| crystal | symmetry | system | theory | remark | result |
|---|---|---|---|---|---|
| MnBe₃Se₄ | P-43m | - | SevenNet-l3i5 (machine-learned potential) | not the ground state | transverse wave speed cT in a polycrystalline solid 2.775 km s⁻¹; Debye temperature from elastic constants 341.7 K |
| Mg₆SnO₈ | Fm-3m | Au-on-Mg substitution (Au_Mg), on 1 of 24 sublattice sites | DFT-r2SCAN | - | net spin magnetization integrated over the cell 1 Bohr magnetons; largest local magnetic moment (spin contribution) 0.519 Bohr magnetons |
| Ni₅GaBi | P4/mmm | Ge-on-Bi substitution (Ge_Bi), on 1 of 4 sublattice sites | DFT-r2SCAN | - | DOS within ~0.4 eV of EF 0.694 states/eV per atom |
| ordered BaAg₂Ga₁.₅Al₀.₅ | C222 | Cd-on-Ag substitution (Cd_Ag) (site 1 of 3), on 1 of 12 sublattice sites | DFT-HSE06 | doubtful: the cells may differ in a second way, such as a distortion that only some of them made, so their differences needn't come from the stated change | DOS within ~0.4 eV of EF 0.476 states/eV per atom |
| LuLi₅ | C2/m | - | DFT-r2SCAN | - | formation energy from the elements 0.1 eV atom⁻¹ |
| (10-10) Sc₂Mn₃Ge surface | P6₃/mmc | 12.7 Å thick layer | DFT-HSE06 | - | DOS within ~0.2 eV of EF 0.356 states/eV per atom; spin polarisation of the electronic states near the Fermi level -32.04 %; largest local magnetic moment (spin contribution) 4.151 Bohr magnetons |
| La₅RuTe₄ | - | film with its surfaces parallel to the (001) planes, approximately 10 Å thick, indexed in the ordered unit cell, with Ti on the outermost Ru sites | DFT-PBEsol | - | avg. NN distance rNN 3.018 Å; thickness excluding van der Waals radii 6.678 Å; nearest-neighbour distance from a substitution site to the rest of the slab 3.006 Å |
| RhCoAl2 | Fm-3m | (110) surface, 8.2 Å film | DFT-PBEsol | - | E_surf 2.2 J m-2 |